DFT results

- rhombohedral Ba4Pb3TiO12 (R-3c): HSE06 average volume per atom 14.8 Å³ per atom